Simulation summary

At the r2SCAN+D3(BJ) level, a sheet of CdI2-type MgBr2 [P-3m1] (1 layer) shows a VBM depth below vacuum of 7.7 eV.

According to PET-OMat-S+D3(BJ) (machine-learned potential), a sheet of Zr₂Se₃S₃ [Pm] (1 layer) has a cleavage energy of 0.4 J/m^2.

At the optB88-vdW level, Rb2PdTe2 [Immm] (remark: doubtful: it includes the strain energy of another functional's geometry) shows a ΔEf of -0.8 eV per atom.

According to DFT (PBEsol), a neutral oxygen vacancy (V_O) (site 4 of 6) in HfZr₃O₈ [Amm2] (24-atom cell) has a greatest distance moved by any host atom of 0.086 Å.

At the rigid-ion Morse (force field) level, the (10-10) surface of MgZn5O6 [P31m] (4.9 Å film) shows a surface energy of 1.3 J/m^2.

At the HSE06 hybrid DFT level, a (010)-oriented surface of strontianite (SrCO₃) (10.3 Å film) shows a VBM depth below vacuum of 7.3 eV.

According to DFT (PBEsol), Be₂ZnCd₃Te₆ [P1] has a low-frequency dielectric constant of 11.

According to MACE-MPA-0 (machine-learned potential), a neutral magnesium-on-zinc antisite (Mg_Zn) in MgZn₄O₅ [I4̄] (30-atom cell, from the pure elements) has a formation energy E_f of -2.4 eV.

At the r2SCAN meta-GGA level, lead incorporated on the indium sublattice (Pb_In) in Ag₃In [C2/m] (16.7% Pb) shows a DOS within ~0.4 eV of EF of 0.272 states/eV per atom.

According to PBE+D3, a sheet of GaSe has a VBM depth below vacuum of 5.8 eV.

According to DFT (PBE), K₂AlInTe₄ [I4̄2m] has a volume per atom of 35 A^3/atom.

According to DFT-LDA, Al2Ga4Se3S3 [Cm] has a mh* (harmonic average over directions) of 0.353 m_e.